{"compound": "Zn2PBr", "space_group": "R3m", "system": "neutral zinc-site vacancy (VZn) (3-fold site), 28-atom supercell", "method": "DFT-PBEsol", "mean outward shift of the defect site's first shell of neighbours [Å]": -0.230, "largest shift of a host atom [Å]": 0.232}
{"compound": "yttrium monoaluminate", "space_group": "Imma", "system": "neutral oxygen-site vacancy (VO) (5-fold site), 40-atom supercell", "method": "DFT-r2SCAN", "mean outward shift of the defect site's first shell of neighbours [Å]": 0.004, "largest shift of a host atom [Å]": 0.051}